Hf<sub>3</sub>ZrS<sub>5</sub>Te<sub>3</sub> in Pm, neutral V<sub>S</sub> (site 3 of 5), 24-atom cell by BEEF-vdW (remark: doubtful: the moment doesn't fit the electron count, so bands are partly filled on this k-mesh) => computed gap between filled and empty levels 0.000 eV
Cd2B2O5 in P-1, Hg substituting for B (site 1 of 2), 1 in 8 by PBEsol => computed gap between filled and empty levels 0.074 eV
Hf<sub>2</sub>ZrTiAsS<sub>7</sub> in P1, close pair by rev-vdW-DF2 => computed gap between filled and empty levels 0.032 eV
HgZn<sub>3</sub>Se<sub>2</sub>Te<sub>2</sub> in R3m, Cd<sub>Zn</sub> (site 2 of 3), 1 in 12 by PBEsol => computed gap between filled and empty levels 0.000 eV